DFT results

Q: What does RPBE on r²SCAN geometries give for dissolved V in Ti2N [P42/mnm] (chemical potentials bounded by the elemental phases or spontaneous vacancy formation, competing compounds not considered) (remark: the same calculation in r2SCAN missed its lab check)?
A: The equilibrium activation energy for diffusion by the Ti vacancy mechanism, relative to its most stable site (Ti-rich limit) is 6.01 eV and the equilibrium E_a for Ti-vacancy-assisted diffusion from the ground-state site, N-rich is 4.23 eV.